Calculated properties

Calculations on Cs₄CaPbSn₂Br₁₂ (space group I4/mmm) with AM05 (remark: doubtful: it includes the strain energy of another functional's geometry) yield an alloy formation enthalpy from the P4/mmm parent compounds Cs₂PbSnBr₆ and Cs₂CaSnBr₆ of 2.239 meV atom⁻¹.